Relaxed structures from a DFT study of these cases:
- an O vacancy with added S near the interface of SiO2 on Si0.75Ge0.25(001) strained to Si
- an O vacancy near the interface of SiO2 on Si0.75Ge0.25(001) strained to Si

They can include metastable forms and reference structures, such as a clean host or a free molecule. Learned potentials proposed many of the starting structures, and made any amorphous part.

A periodic cell (Ge20H6O68SSi113), relaxed in r2SCAN:
208
Lattice="10.8886 0 0 0 10.8886 0 0.5327 0.1803 30.2467" pbc="T T T"
O 2.827 8.207 0.144
O 8.34 2.72 0.235
Si 4.42 4.107 0.63
Si 1.67 7.109 0.579
Si 3.945 9.327 0.63
Si 1.301 1.278 0.695
Si 7.271 1.568 0.747
Si 9.161 9.103 0.748
Si 9.453 3.789 0.828
Si 7.468 7.386 0.752
Si 2.832 5.424 1.823
Si 5.6 8.217 1.932
Si 2.848 0.055 1.965
Si 5.71 2.773 2.041
Si 8.34 5.536 1.959
Si 0.12 8.213 1.958
Si 8.319 10.862 2.082
Si 0.071 2.619 2.157
Si 4.223 6.787 3.239
Si 4.244 1.419 3.311
Si 1.526 4.087 3.295
Si 1.492 9.57 3.332
Si 7.023 4.161 3.382
Si 9.724 6.818 3.361
Si 6.876 9.568 3.391
Si 9.641 1.294 3.504
Si 2.9 8.193 4.635
Si 2.915 2.792 4.685
Ge 0.173 5.431 4.738
Ge 5.56 5.464 4.72
Si 8.329 8.21 4.689
Ge 5.541 0.045 4.771
Si 8.345 2.778 4.763
Ge 0.157 10.846 4.829
Ge 1.565 1.432 6.117
Si 4.227 4.105 6.144
Ge 1.564 6.859 6.108
Ge 6.973 6.86 6.112
Si 4.188 9.525 6.117
Ge 6.964 1.433 6.156
Si 9.699 4.085 6.157
Si 9.642 9.5 6.171
Si 0.182 2.763 7.525
Si 5.594 2.785 7.535
Si 2.907 5.485 7.519
Si 8.339 5.464 7.487
Si 0.152 8.184 7.513
Si 5.586 8.222 7.495
Si 2.889 10.918 7.499
Si 8.332 10.916 7.523
Si 1.516 9.572 8.845
Si 4.236 1.406 8.857
Si 9.701 1.402 8.87
Si 1.557 4.112 8.873
Si 7.006 4.116 8.874
Si 9.675 6.824 8.856
Si 4.24 6.879 8.88
Si 6.96 9.555 8.865
Si 2.929 2.775 10.241
Si 8.396 2.784 10.246
Ge 5.618 5.483 10.239
Ge 11.035 5.451 10.241
Si 8.341 8.205 10.211
Si 2.898 8.289 10.229
Ge 5.585 10.924 10.248
Ge 11.032 10.896 10.273
Ge 1.573 1.409 11.649
Ge 7.023 1.411 11.622
Si 4.276 4.113 11.638
Ge 1.51 6.921 11.587
Si 9.642 9.521 11.648
Si 9.73 4.093 11.698
Ge 7.001 6.872 11.664
Si 4.21 9.618 11.688
Si 2.92 5.56 12.896
Si 5.682 2.786 13.008
Si 8.376 5.474 13.037
Si 10.988 8.199 13.037
Si 5.593 8.266 12.998
Si 8.31 10.867 13.026
Si 2.9 0.095 13.13
Si 0.233 2.745 13.064
Si 9.711 1.318 14.333
Si 1.664 4.205 14.292
Si 4.248 6.89 14.304
Si 4.321 1.531 14.442
Si 7.052 4.121 14.402
Si 1.487 9.521 14.383
Si 6.908 9.558 14.431
Si 9.646 6.841 14.453
Si 3.562 3.505 15.516
Si 8.421 2.705 15.716
Ge 5.425 5.341 15.676
Ge 11.097 5.414 15.713
Si 2.847 8.148 15.711
Si 11.004 10.821 15.75
Si 8.183 8.126 15.822
Ge 5.557 10.966 15.87
O 1.155 0.994 16.504
Si 10.139 3.678 16.998
Si 7.265 1.207 17.107
Si 1.608 6.689 17.094
Si 3.963 9.643 17.109
Si 9.338 9.729 17.135
Ge 6.679 6.97 17.407
O 8.301 10.92 17.519
Si 0.806 2.055 17.689
Si 3.316 3.642 17.773
H 2.996 10.562 17.765
O 0.712 7.565 18.137
O 2.218 2.568 18.341
H 9.656 4.178 18.299
O 4.809 3.472 18.394
O 6.847 1.897 18.521
S 2.807 5.585 18.47
Si 5.294 8.536 18.643
O 9.608 9.064 18.615
O 10.885 1.199 18.805
O 7.333 4.411 19.081
O 9.39 6.421 19.127
Si 10.362 7.73 19.149
Si 6.215 3.234 19.155
Si 7.818 5.96 19.33
O 5.944 9.782 19.527
O 4.719 7.521 19.804
Si 10.775 1.17 20.412
O 10.913 8.047 20.639
O 5.826 3.026 20.695
O 9.206 1.122 20.833
O 7.616 6.228 20.936
O 0.585 10.688 20.94
O 4.601 0.731 21.047
O 0.605 2.496 20.966
Si 5.585 10.339 21.018
O 3.215 2.918 21.28
Si 4.487 7.623 21.406
Si 4.666 2.275 21.533
Si 10.847 9.348 21.607
O 1.507 4.869 21.705
O 2.963 7.18 21.72
O 6.952 10.803 21.722
Si 1.725 3.25 21.843
O 4.822 9.154 21.829
Si 8.515 0.165 21.948
O 9.281 9.626 21.936
O 5.454 6.641 22.241
Si 6.946 6.053 22.406
Si 2.272 5.995 22.58
O 6.923 4.501 22.884
O 0.769 9.071 22.968
O 5.151 2.463 23.069
O 1.509 2.71 23.348
O 8.723 0.885 23.368
O 3.446 5.193 23.354
O 7.684 6.913 23.569
O 1.308 6.627 23.708
Si 6.161 3.455 23.868
H 1.954 3.146 24.083
Si 0.633 8.016 24.181
O 9.979 7.729 24.475
O 7.185 2.539 24.714
Si 8.058 1.179 24.797
O 5.308 4.333 24.928
Si 3.889 5.091 24.894
Si 8.545 7.185 24.913
O 7.132 10.788 25.199
O 1.318 8.608 25.5
O 2.715 4.181 25.55
O 4.012 6.552 25.559
O 8.708 5.786 25.73
O 9.281 1.417 25.826
O 7.902 8.325 25.881
O 5.392 8.817 25.969
H 2.821 10.568 26.051
Si 6.846 9.521 26.172
O 0.739 2.679 26.428
Si 2.115 9.428 26.643
Si 4.498 7.642 26.658
Si 10.135 2.237 26.918
Si 2.024 3.554 26.867
O 9.34 3.616 27.244
Si 8.964 5.197 27.218
O 3.197 8.378 27.284
O 3.124 2.613 27.581
O 5.303 4.149 27.655
O 6.92 10.136 27.678
O 1.641 4.787 27.83
O 5.364 6.827 27.768
O 1.073 9.985 27.753
O 10.191 6.042 27.894
O 5.392 1.447 27.956
O 7.601 5.399 28.055
O 10.341 1.212 28.162
Si 4.582 2.815 28.248
Si 6.018 5.452 28.329
Si 6.165 0.233 28.718
Si 0.582 5.556 28.773
Si 11.027 10.774 28.809
O 9.926 9.744 29.413
O 1.379 6.766 29.493
O 5.096 10.225 29.54
H 7.719 7.338 29.563
O 7.24 0.941 29.688
O 4.437 3.11 29.838
O 10.913 4.49 29.841
H 2.345 2.398 29.94
O 5.776 5.368 29.935
O 0.989 0.322 30.11

A periodic cell (Ge20H6O68SSi113), relaxed in r2SCAN:
208
Lattice="10.8886 0 0 0 10.8886 0 0.5327 0.1803 30.2467" pbc="T T T"
O 8.335 2.699 0.244
O 2.823 8.188 0.154
Si 4.406 4.107 0.633
Si 1.667 7.092 0.596
Si 3.943 9.312 0.627
Si 1.284 1.27 0.707
Si 9.146 9.093 0.74
Si 7.256 1.556 0.756
Si 9.45 3.768 0.833
Si 7.456 7.368 0.753
Si 2.818 5.406 1.846
Si 5.586 8.194 1.938
Si 2.83 0.03 1.966
Si 5.686 2.758 2.045
Si 8.325 5.514 1.958
Si 0.099 8.192 1.959
Si 8.294 10.839 2.089
Si 0.052 2.598 2.176
Si 4.219 1.393 3.318
Si 1.506 4.061 3.315
Si 4.209 6.766 3.255
Si 1.473 9.543 3.336
Si 7.003 4.14 3.388
Si 9.703 6.795 3.367
Si 6.856 9.541 3.403
Si 9.617 1.265 3.513
Si 2.872 8.161 4.647
Si 2.88 2.748 4.703
Ge 5.538 5.434 4.736
Si 8.3 8.174 4.702
Si 8.313 2.744 4.771
Ge 0.141 5.4 4.753
Ge 0.127 10.806 4.834
Ge 5.51 10.899 4.782
Ge 1.522 1.382 6.141
Si 4.194 4.065 6.147
Ge 1.536 6.823 6.121
Ge 6.947 6.827 6.137
Si 4.155 9.488 6.133
Ge 6.931 1.399 6.168
Si 9.664 4.047 6.171
Si 9.612 9.462 6.183
Si 5.547 2.744 7.544
Si 11.016 2.71 7.547
Si 2.869 5.432 7.527
Si 8.303 5.416 7.514
Si 11.004 8.139 7.526
Si 5.545 8.18 7.518
Si 2.843 10.859 7.525
Si 8.292 10.872 7.534
Si 4.183 1.366 8.866
Si 9.637 1.353 8.904
Si 1.515 4.053 8.88
Si 6.949 4.071 8.894
Si 4.203 6.815 8.896
Si 9.651 6.776 8.877
Si 1.474 9.502 8.883
Si 6.916 9.522 8.884
Si 8.294 8.152 10.212
Si 2.877 2.723 10.264
Si 8.298 2.725 10.281
Ge 5.568 5.427 10.281
Ge 11.003 5.38 10.26
Si 2.849 8.182 10.262
Ge 10.988 10.847 10.292
Ge 5.524 10.894 10.261
Si 9.589 9.461 11.646
Ge 1.522 1.36 11.677
Ge 6.892 1.396 11.697
Si 4.22 4.048 11.683
Si 9.656 4.036 11.692
Ge 1.51 6.773 11.656
Ge 6.968 6.826 11.685
Si 4.163 9.548 11.669
Si 2.907 5.413 13.049
Si 10.934 8.083 12.992
Si 5.555 8.233 12.999
Si 8.213 10.806 12.997
Si 11.022 2.692 13.061
Si 8.327 5.41 13.062
Si 2.852 10.883 13.114
Si 5.537 2.762 13.153
Si 9.587 1.261 14.281
Si 1.421 9.407 14.298
Si 1.546 4.052 14.396
Si 4.26 6.867 14.351
Si 4.176 1.391 14.538
Si 6.981 4.128 14.483
Si 9.628 6.775 14.464
Si 6.864 9.524 14.455
Si 10.885 10.69 15.592
Si 8.357 2.659 15.721
Si 2.82 8.142 15.681
Ge 11.07 5.402 15.789
Ge 5.772 5.744 15.811
Si 8.258 8.17 15.792
Si 3.011 2.939 15.904
Ge 5.551 10.923 15.941
O 1.053 0.828 16.303
Si 10.099 3.602 16.977
Si 4.332 4.454 17.028
Si 1.7 6.662 17.098
Si 3.945 9.577 17.123
Si 9.386 9.707 17.092
Si 7.294 1.165 17.186
Si 0.821 1.969 17.428
O 2.345 2.539 17.4
Ge 6.931 7.148 17.506
O 8.353 10.88 17.553
H 2.995 10.484 17.823
O 5.285 3.654 18.075
H 9.711 3.986 18.346
S 3.015 5.527 18.323
O 0.924 7.5 18.259
O 9.764 9.028 18.538
O 7.031 1.886 18.632
Si 5.366 8.564 18.64
O 11.206 1.211 18.766
Si 6.459 3.32 19.111
O 7.63 4.445 19.169
O 9.592 6.432 19.233
Si 10.535 7.76 19.188
Si 8.014 6.015 19.394
O 5.949 9.892 19.444
O 4.88 7.558 19.847
Si 10.931 1.281 20.354
O 5.817 3.212 20.573
O 9.345 1.236 20.731
O 11.049 8.184 20.662
O 0.678 2.667 20.857
Si 5.651 10.475 20.933
O 4.662 0.862 20.956
O 7.704 6.337 20.967
O 0.709 10.829 20.993
O 3.256 3.034 21.225
Si 4.714 2.409 21.435
Si 4.613 7.74 21.434
O 1.596 5.035 21.623
Si 10.934 9.486 21.619
O 7.044 10.969 21.559
O 3.08 7.323 21.743
Si 8.601 0.303 21.838
Si 1.777 3.412 21.768
O 4.941 9.29 21.795
O 9.35 9.756 21.857
O 5.558 6.777 22.318
Si 7.04 6.15 22.438
Si 2.351 6.125 22.551
O 6.991 4.59 22.891
O 5.218 2.567 22.968
O 0.776 9.204 23.02
O 8.745 0.997 23.283
O 1.501 2.877 23.265
O 3.483 5.277 23.341
O 7.818 6.985 23.587
O 1.362 6.74 23.663
Si 6.202 3.523 23.833
H 1.948 3.279 24.018
Si 0.704 8.112 24.203
O 10.079 7.788 24.591
Si 8.083 1.22 24.731
O 7.193 2.572 24.682
O 5.329 4.371 24.902
Si 3.912 5.133 24.883
Si 8.629 7.238 24.962
O 7.184 10.805 25.135
O 2.733 4.214 25.526
O 1.457 8.687 25.49
O 4.028 6.579 25.58
O 9.304 1.443 25.766
O 8.74 5.824 25.76
O 7.956 8.373 25.911
O 5.438 8.829 25.939
Si 6.88 9.563 26.143
H 2.887 10.657 26.177
O 0.755 2.688 26.379
Si 4.547 7.669 26.662
Si 2.188 9.477 26.693
Si 2.028 3.573 26.832
Si 10.155 2.239 26.877
O 9.367 3.618 27.228
Si 8.976 5.195 27.235
O 3.271 8.42 27.32
O 3.116 2.63 27.56
O 6.919 10.194 27.641
O 5.288 4.164 27.652
O 1.621 4.79 27.802
O 5.416 6.844 27.763
O 1.093 9.961 27.785
O 10.18 6.042 27.943
O 5.366 1.456 27.97
O 10.356 1.197 28.109
O 7.606 5.36 28.067
Si 4.563 2.831 28.245
Si 6.023 5.452 28.333
Si 6.152 0.242 28.715
Si 0.584 5.536 28.788
Si 11.02 10.77 28.803
O 9.909 9.748 29.407
O 1.393 6.737 29.506
O 5.105 10.202 29.534
H 7.703 7.321 29.564
O 7.225 0.941 29.692
O 4.409 3.126 29.833
O 10.93 4.456 29.851
O 5.763 5.37 29.939
H 2.337 2.392 29.96
O 0.953 0.335 30.116

A periodic cell (Ge20H6O68SSi113), relaxed in r2SCAN:
208
Lattice="10.8886 0 0 0 10.8886 0 0.5327 0.1803 30.2467" pbc="T T T"
O 2.822 8.187 0.145
O 8.334 2.698 0.247
Si 4.422 4.111 0.644
Si 1.667 7.092 0.595
Si 3.945 9.311 0.612
Si 1.282 1.28 0.715
Si 7.456 7.366 0.742
Si 9.145 9.097 0.728
Si 7.254 1.559 0.767
Si 9.451 3.765 0.836
Si 2.817 5.402 1.842
Si 5.581 8.186 1.928
Si 2.825 0.023 1.957
Si 8.318 5.511 1.954
Si 0.093 8.189 1.954
Si 5.684 2.755 2.059
Si 8.289 10.832 2.089
Si 0.042 2.591 2.187
Si 4.207 1.383 3.316
Si 1.5 4.056 3.314
Si 4.202 6.76 3.253
Si 1.465 9.536 3.332
Si 6.999 4.138 3.395
Si 9.693 6.79 3.362
Si 6.846 9.53 3.398
Si 9.605 1.256 3.519
Si 2.856 8.147 4.642
Si 2.863 2.731 4.702
Ge 0.123 5.387 4.747
Ge 5.52 5.422 4.74
Si 8.283 8.16 4.7
Si 8.296 2.731 4.775
Ge 0.111 10.79 4.835
Ge 5.491 10.883 4.777
Ge 1.501 1.367 6.144
Si 4.174 4.044 6.149
Ge 1.515 6.808 6.117
Ge 6.929 6.813 6.139
Si 4.135 9.472 6.129
Ge 6.907 1.383 6.163
Si 9.645 4.034 6.17
Si 9.59 9.447 6.183
Si 5.525 2.72 7.547
Si 10.983 2.688 7.547
Si 2.832 5.401 7.522
Si 8.279 5.394 7.515
Si 10.977 8.116 7.523
Si 5.515 8.158 7.516
Si 2.82 10.838 7.522
Si 8.258 10.851 7.532
Si 4.158 1.339 8.866
Si 9.594 1.336 8.902
Si 1.474 4.027 8.887
Si 6.925 4.045 8.898
Si 4.168 6.778 8.879
Si 9.625 6.751 8.877
Si 1.445 9.48 8.876
Si 6.881 9.501 8.884
Si 2.807 8.133 10.241
Si 8.258 8.124 10.203
Si 2.84 2.69 10.257
Si 8.26 2.698 10.302
Ge 10.954 5.345 10.276
Ge 5.527 5.394 10.271
Ge 10.944 10.823 10.274
Ge 5.485 10.862 10.273
Si 9.551 9.436 11.631
Si 4.117 9.479 11.649
Ge 1.474 1.328 11.66
Ge 6.844 1.368 11.719
Si 4.181 4.013 11.674
Si 9.605 4.012 11.731
Ge 1.473 6.738 11.658
Ge 6.925 6.794 11.667
Si 2.885 5.384 13.046
Si 10.871 8.037 12.975
Si 5.528 8.192 12.994
Si 8.19 10.778 12.996
Si 11.021 2.681 13.075
Si 8.226 5.379 13.086
Si 2.755 10.775 13.061
Si 5.446 2.71 13.171
Si 9.572 1.244 14.266
Si 1.328 9.342 14.316
Si 1.557 4.04 14.428
Si 4.237 6.829 14.357
Si 9.544 6.765 14.45
Si 6.832 9.492 14.446
Si 4.046 1.264 14.461
Si 6.866 4.098 14.521
Si 10.804 10.651 15.62
Si 8.33 2.651 15.668
Ge 10.993 5.396 15.74
Si 2.796 8.102 15.666
Si 8.215 8.17 15.824
Si 2.806 2.624 15.939
Ge 5.672 5.72 15.908
Ge 5.494 10.901 15.879
O 1.047 0.7 16.336
O 4.129 3.14 16.778
Si 10.087 3.566 16.923
Si 7.193 1.218 17.101
Si 1.599 6.658 17.052
Si 3.94 9.536 17.096
Si 9.27 9.762 17.136
Si 0.956 2.029 17.284
Si 4.393 4.585 17.465
Ge 6.949 7.1 17.55
O 8.233 10.946 17.597
H 3.005 10.437 17.827
O 0.864 7.637 18.13
H 9.744 3.92 18.31
O 6.78 2.09 18.419
S 2.621 5.313 18.375
Si 5.359 8.545 18.629
O 9.686 9.102 18.587
O 5.359 4.338 18.734
O 0.587 1.394 18.751
O 9.663 6.481 19.236
Si 10.542 7.848 19.161
Si 6.564 3.428 19.291
O 7.87 4.39 19.361
O 5.885 9.901 19.417
Si 8.117 6.004 19.454
O 4.815 7.549 19.82
Si 11.097 1.336 20.318
O 11.133 8.243 20.612
O 9.492 1.268 20.658
O 6.11 2.985 20.758
O 0.825 2.674 20.943
Si 5.724 10.442 20.942
O 0.843 10.852 20.93
O 7.805 6.385 21.014
O 4.712 0.801 21.125
O 3.443 3.076 21.192
Si 4.658 7.707 21.427
O 7.175 10.944 21.407
Si 4.843 2.361 21.541
Si 11.055 9.533 21.591
O 1.713 5.021 21.671
Si 8.704 0.357 21.764
Si 1.965 3.408 21.802
O 3.126 7.352 21.804
O 5.104 9.22 21.818
O 9.485 9.833 21.866
O 5.585 6.683 22.252
Si 7.092 6.152 22.456
Si 2.417 6.137 22.604
O 7.074 4.595 22.927
O 0.888 9.211 22.99
O 5.242 2.595 23.096
O 8.726 1.084 23.204
O 1.779 2.826 23.294
O 3.552 5.304 23.402
O 7.787 7.033 23.621
O 1.391 6.74 23.688
Si 6.273 3.561 23.899
H 2.212 3.242 24.046
Si 0.741 8.132 24.183
O 10.093 7.838 24.512
Si 8.137 1.242 24.694
O 7.261 2.604 24.742
Si 3.986 5.165 24.94
O 5.43 4.452 24.957
Si 8.664 7.28 24.958
O 7.25 10.817 25.104
O 1.461 8.696 25.497
O 2.827 4.214 25.572
O 4.055 6.618 25.621
O 9.392 1.434 25.697
O 8.799 5.862 25.746
O 8.021 8.409 25.933
O 5.495 8.849 25.948
Si 6.934 9.595 26.137
H 2.874 10.691 26.147
O 0.792 2.704 26.36
Si 4.586 7.713 26.687
Si 2.198 9.506 26.683
Si 10.189 2.247 26.837
Si 2.057 3.581 26.845
O 9.382 3.619 27.176
Si 8.989 5.198 27.212
O 3.307 8.482 27.319
O 3.109 2.623 27.606
O 6.954 10.241 27.628
O 5.257 4.188 27.668
O 1.624 4.801 27.8
O 5.433 6.875 27.799
O 1.105 9.979 27.782
O 5.376 1.473 27.971
O 7.602 5.347 28.021
O 10.175 6.033 27.961
O 10.362 1.209 28.079
Si 4.566 2.838 28.264
Si 6.03 5.463 28.337
Si 6.161 0.255 28.711
Si 0.586 5.532 28.795
Si 11.024 10.79 28.79
O 9.914 9.767 29.399
O 1.39 6.737 29.508
O 5.117 10.196 29.517
H 7.706 7.314 29.553
O 7.221 0.948 29.705
O 4.43 3.12 29.853
O 10.941 4.445 29.858
O 5.794 5.363 29.947
H 2.348 2.423 29.995
O 0.952 0.366 30.099

A periodic cell (Ge20H6O68SSi113), relaxed in r2SCAN:
208
Lattice="10.8886 0 0 0 10.8886 0 0.5327 0.1803 30.2467" pbc="T T T"
O 2.805 8.207 0.149
O 8.316 2.719 0.244
Si 4.4 4.115 0.641
Si 1.65 7.109 0.592
Si 3.926 9.329 0.626
Si 1.276 1.29 0.705
Si 9.139 9.112 0.746
Si 7.243 1.572 0.761
Si 9.432 3.787 0.833
Si 7.444 7.39 0.757
Si 2.806 5.423 1.842
Si 5.571 8.217 1.939
Si 2.821 0.055 1.966
Si 8.313 5.536 1.962
Si 0.09 8.212 1.965
Si 5.678 2.776 2.057
Si 8.286 10.86 2.093
Si 10.924 2.615 2.174
Si 4.205 1.417 3.326
Si 1.488 4.084 3.313
Si 4.191 6.791 3.256
Si 1.461 9.571 3.336
Si 6.99 4.167 3.395
Si 9.689 6.819 3.373
Si 6.841 9.567 3.405
Si 9.601 1.292 3.52
Si 2.858 8.193 4.649
Si 2.865 2.778 4.706
Ge 5.522 5.464 4.739
Si 8.286 8.203 4.706
Ge 5.5 0.04 4.789
Si 8.3 2.775 4.779
Ge 0.128 5.427 4.758
Ge 0.115 10.836 4.836
Ge 1.507 1.415 6.145
Ge 1.518 6.863 6.125
Ge 6.93 6.859 6.141
Si 4.141 9.521 6.138
Ge 6.917 1.433 6.176
Si 4.175 4.101 6.152
Si 9.648 4.079 6.179
Si 9.597 9.497 6.184
Si 5.532 2.783 7.549
Si 2.854 5.478 7.53
Si 8.286 5.451 7.521
Si 5.531 8.217 7.523
Si 10.984 8.178 7.534
Si 2.831 10.897 7.529
Si 8.284 10.909 7.539
Si 11.003 2.745 7.553
Si 4.167 1.41 8.871
Si 9.626 1.391 8.915
Si 1.493 4.107 8.877
Si 6.929 4.11 8.904
Si 9.626 6.816 8.885
Si 4.189 6.857 8.905
Si 1.461 9.543 8.887
Si 6.906 9.56 8.885
Si 8.268 8.188 10.228
Si 2.868 2.796 10.254
Si 8.282 2.766 10.287
Ge 10.975 5.422 10.268
Ge 5.554 5.474 10.296
Si 2.832 8.224 10.27
Ge 5.518 10.935 10.257
Ge 10.985 10.891 10.304
Si 9.584 9.492 11.645
Ge 6.876 1.439 11.702
Ge 1.512 1.453 11.66
Si 4.197 4.11 11.703
Si 9.62 4.09 11.707
Ge 1.49 6.808 11.661
Ge 6.94 6.869 11.72
Si 4.156 9.598 11.664
Si 10.926 8.116 13.002
Si 5.504 8.268 13.03
Si 8.211 10.843 12.982
Si 2.879 0.112 13.065
Si 11.004 2.763 13.065
Si 2.876 5.466 13.084
Si 8.299 5.452 13.108
Si 5.531 2.825 13.157
Si 1.433 9.54 14.18
Si 9.572 1.319 14.259
Si 1.52 4.103 14.439
Si 4.182 6.934 14.423
Si 6.866 9.555 14.432
Si 6.933 4.171 14.543
Si 9.626 6.801 14.501
Si 4.2 1.465 14.557
Si 10.879 10.734 15.522
Si 8.342 2.665 15.728
Si 2.842 8.441 15.651
Si 8.221 8.188 15.786
Ge 5.651 0.121 15.911
Si 2.978 2.978 15.933
Ge 11.028 5.406 15.864
Ge 5.673 5.778 15.885
O 1.044 0.819 16.308
O 1.823 7.897 16.825
Si 10.065 3.576 16.983
Si 9.451 9.671 17.029
Si 4.21 4.506 17.13
Si 4.057 9.761 17.103
Si 7.386 1.135 17.202
Si 0.793 1.955 17.432
O 2.313 2.534 17.416
Ge 6.905 7.171 17.514
Si 1.301 6.562 17.584
O 8.448 10.844 17.614
H 3.129 10.679 17.817
O 5.188 3.651 18.116
O 10.05 8.858 18.324
H 9.669 3.94 18.357
S 2.858 5.472 18.534
O 7.008 1.879 18.609
Si 5.358 8.597 18.632
O 11.181 1.205 18.77
Si 6.4 3.294 19.104
O 7.55 4.437 19.147
Si 10.649 7.526 19.073
O 9.524 6.357 19.243
Si 7.946 5.998 19.391
O 5.991 9.863 19.489
O 4.786 7.585 19.801
Si 10.917 1.21 20.359
O 11.151 8.077 20.527
O 5.796 3.16 20.579
O 9.334 1.142 20.744
O 0.654 2.577 20.92
O 0.71 10.735 20.93
O 4.671 0.81 20.979
O 7.655 6.326 20.962
Si 5.653 10.421 20.977
O 3.232 2.965 21.234
Si 4.698 2.358 21.445
Si 4.552 7.703 21.403
Si 10.954 9.36 21.505
O 7.043 10.878 21.641
O 1.565 4.953 21.683
O 3.032 7.252 21.732
O 9.358 9.61 21.726
Si 8.623 0.166 21.838
Si 1.763 3.33 21.812
O 4.894 9.242 21.803
O 5.502 6.731 22.268
Si 6.988 6.129 22.426
Si 2.342 6.055 22.58
O 6.961 4.566 22.866
O 0.764 9.084 22.926
O 5.201 2.524 22.975
O 8.838 0.796 23.307
O 1.527 2.788 23.313
O 3.5 5.22 23.348
O 7.732 6.969 23.595
O 1.378 6.677 23.714
Si 6.213 3.475 23.81
H 1.973 3.207 24.057
Si 0.673 8.059 24.166
O 10.038 7.736 24.518
O 7.263 2.518 24.573
Si 8.127 1.155 24.707
O 5.352 4.298 24.911
Si 3.945 5.086 24.888
Si 8.591 7.215 24.944
O 7.182 10.791 25.156
O 2.754 4.197 25.549
O 1.379 8.704 25.45
O 4.085 6.543 25.557
O 8.713 5.804 25.747
O 9.325 1.427 25.758
O 7.955 8.357 25.911
O 5.433 8.824 25.956
H 2.868 10.626 26.138
Si 6.88 9.548 26.159
O 0.752 2.7 26.392
Si 4.539 7.651 26.65
Si 2.151 9.457 26.653
Si 10.152 2.237 26.875
Si 2.031 3.573 26.852
O 9.345 3.608 27.22
Si 8.961 5.187 27.224
O 3.224 8.377 27.259
O 3.107 2.623 27.589
O 5.274 4.169 27.661
O 6.92 10.182 27.657
O 1.627 4.798 27.816
O 5.393 6.847 27.78
O 1.082 9.955 27.767
O 10.175 6.035 27.916
O 5.373 1.462 27.965
O 10.353 1.2 28.11
O 7.596 5.366 28.065
Si 4.563 2.83 28.256
Si 6.014 5.457 28.34
Si 6.148 0.244 28.717
Si 0.573 5.546 28.782
Si 11.026 10.773 28.796
O 9.914 9.76 29.414
O 1.367 6.755 29.505
O 5.087 10.215 29.53
H 7.692 7.341 29.568
O 7.213 0.946 29.703
O 4.419 3.121 29.845
O 10.908 4.473 29.848
O 5.762 5.373 29.946
H 2.325 2.432 29.974
O 0.978 0.345 30.094
